* bare molybdenum(110), reaction C4H9S* → C4H9* + S* at a full inhibitor layer of butanethiol (bound by BuSH → C4H9S* + ½ H2; 5.9 per nm²), A = 1.54 nm² per cell: rev-vdW-DF2//r²SCAN+rVV10 (remark: r2SCAN+rVV10 missed its lab check on layers' densities and losses; a structure isn't fully relaxed) activation barrier 0.77 eV